Simulation summary

Compound, Space group, System, Theory, Remark, Result
La3CoGa3Ge2, "P-62m, #189", -, r2SCAN, -, E_f -0.68 eV atom⁻¹
K2CaBr4, -, "(100) film, about 12 Å thick (on the ordered crystal's own axes), with Cl for the outermost Br", PBEsol, -, ionization potential 5.95 eV
FeSi2, -, "(110) film, ~8 Å thick", PBEsol, -, DOS near E_F (about ±0.2 eV) 0.709 states/eV per atom
V2GaC, P63/mmc, "Hg substituting for Ga, 1 in 8", SCAN+rVV10, -, DOS near E_F (about ±0.4 eV) 0.579 states/eV per atom
Sc5Zr3N8, "R-3m, #166", "P-for-N substitution (next to 3 Sc and 3 Zr), 1 out of 16", r2SCAN, -, cell parameter a 6.494 Å; c lattice constant 15.89 Å; ⟨d⟩ from the doped site to its 6 NNs 2.414 Å; volumetric strain based on volume per atom 3.573 %
Ba2TeS4, "P2_1/m, #11", "Cl-for-S substitution (site 1 of 3), 1 out of 16", PBE0, -, theoretical widest DOS gap near the Fermi level E_F 1.794 eV; theoretical occupied-unoccupied gap 0.601 eV; total spin moment per cell 1 μB; largest atomic spin magnetic moment 0.085 μB
Pt9In2Bi, P4/mmm, "Sb substituting for Bi, 1 in 4", r2SCAN-L, doubtful: it includes the strain energy of another functional's geometry, energy of substitution -0.49 eV
Ta6Ni7, "R-3m, #166", "(10-11) surface, t_film = 12.3 Å", r2SCAN+rVV10, -, γ_surf 3.31 J/m^2
MgBiS2Br, -, "(100) film, thickness ≈ 13 Å, indices referred to the ordered cell, In substituted for the outermost Bi", r2SCAN, -, theoretical bandgap 1.92 eV
BaSb2B2O7, "R32, #155", "Al-for-B substitution, 1 out of 6", HSE06, doubtful: the cell isn't fully relaxed, energy of substitution -1.47 eV
TiNb2Ru4Al, "R-3m, #166", "Pb-for-Al substitution, 1 out of 4", r2SCAN+rVV10, -, energy of substitution 3.19 eV
Mn2RhGa, "F-43m, #216", -, r2SCAN, not the ground state, DOS near E_F (about ±0.4 eV) 0.392 states/eV per atom; spin polarization ratio near the Fermi energy -5.70 %; largest atomic spin magnetic moment 3.854 μB